DFT results

compound, case, theory, remark, ΔEB(Al 2p) with respect to the mean EB inside the Al₀.₂₅Ga₀.₇₅N without the defect [eV]
Al₀.₂₅Ga₀.₇₅N with Si₃N₄ films on its polar faces, Al atom (bonded to 1 H at 1.76 Å and 4 N at 1.94 to 1.99 Å; bonded to the added H; 4.0 Å into the Al0.25Ga0.75N from the interface at the N face (000-1) of Al0.25Ga0.75N) at interstitial H (charge -1; 4.6 Å into the Al0.25Ga0.75N from the interface at the N face (000-1) of Al0.25Ga0.75N) in a stack, HSE06 ΔSCF, atoms' shifts narrowly missed their lab check; one small model of the interface; the frozen core made Al's shifts 12% off in test molecules, -0.50